First-principles data

r2SCAN+rVV10 gives a free-standing (001) film of 6 cation layers cut from monoclinic (P21/c) HfO2 (2×1 cell, bare, doped with 1 Al for Hf and 1 interstitial H per 53 Å² cell, dopants in the outermost cation layer) (remark: not checked against measurements) a mean change on doping in the bond vectors of cation layer 1, counted from the face near the dopants of 0.46 Å, a mean change on doping in the bond vectors of cation layer 2, counted from the face near the dopants of 0.19 Å, a mean change on doping in the bond vectors of cation layer 3, counted from the face near the dopants of 0.05 Å, a mean change on doping in the bond vectors of cation layer 4, counted from the face near the dopants of 0.02 Å, a mean change on doping in the bond vectors of cation layer 5, counted from the face near the dopants of 0.01 Å and a mean change on doping in the bond vectors of cation layer 6, counted from the face near the dopants of 0.01 Å.

r2SCAN+rVV10 predicts that a substrate-free ultrathin film of anatase-type TiO₂ (parent space group I41/amd, (101) orientation, 6 cation layers) (p(2×1), clean surfaces, 1 Ge on Ti sites per 39 Å², dopants in the top cation layer) (remark: not checked against measurements) has a mean change on doping in the bond vectors of cation layer 1, counted from the face near the dopants of 0.08 Å, a mean change on doping in the bond vectors of cation layer 2, counted from the face near the dopants of 0.03 Å, a mean change on doping in the bond vectors of cation layer 3, counted from the face near the dopants of 0.01 Å, a mean change on doping in the bond vectors of cation layer 4, counted from the face near the dopants of 0.00 Å, a mean change on doping in the bond vectors of cation layer 5, counted from the face near the dopants of 0.00 Å and a mean change on doping in the bond vectors of cation layer 6, counted from the face near the dopants of 0.00 Å.

r2SCAN+rVV10 gives a free-standing (100) film of 6 cation layers cut from polar orthorhombic (Pca21) Hf0.5Zr0.5O2 (polar axis c, Hf and Zr in alternate planes, 1×2 cell, bare, doped with 2 Sc for Hf and 1 O vacancy per 51 Å² cell, dopants in the second cation layer at the face with the lower vacuum level before doping) (remark: not checked against measurements; the doped film is only metastable) a mean bond-vector displacement upon doping in cation plane 1, counted from the undoped film's higher-vacuum-level face of 0.01 Å, a mean bond-vector displacement upon doping in cation plane 2, counted from the undoped film's higher-vacuum-level face of 0.01 Å, a mean bond-vector displacement upon doping in cation plane 3, counted from the undoped film's higher-vacuum-level face of 0.03 Å, a mean bond-vector displacement upon doping in cation plane 4, counted from the undoped film's higher-vacuum-level face of 0.10 Å, a mean bond-vector displacement upon doping in cation plane 5, counted from the undoped film's higher-vacuum-level face of 0.41 Å and a mean bond-vector displacement upon doping in cation plane 6, counted from the undoped film's higher-vacuum-level face of 0.46 Å.

r2SCAN+rVV10 predicts that a free-standing (100) film of 6 cation layers cut from polar orthorhombic (Pca21) ZrO2 (polar axis c, 1×2 cell, bare, doped with 1 Hf for Zr per 51 Å² cell, dopants in the middle layers) (remark: not checked against measurements; the doped film is only metastable) has an average bond-vector distortion on doping, cation layer 1 from the surface, two-face average of 0.01 Å, an average bond-vector distortion on doping, cation layer 2 from the surface, two-face average of 0.01 Å and an average bond-vector distortion on doping, cation layer 3 from the surface, two-face average of 0.01 Å.